According to ωB97M-V/SMD//B3LYP-D4, the Si-H bond of SiH(NH2)2-H, a model cluster for hydrogen-rich nitride or polysilazane, oxidized by aqueous HO2⁻ (1 M etchant, +3 explicit H2O, multi-step oxidation) (remark: this method missed its lab check; probably too high, as this functional overestimates saddles with a long O-O bond) has an electronic energy of the fourth transition state relative to the separated reactants (H-O forms, Si-H breaks, O-O breaks and H transfer) of -11.8 kJ/mol.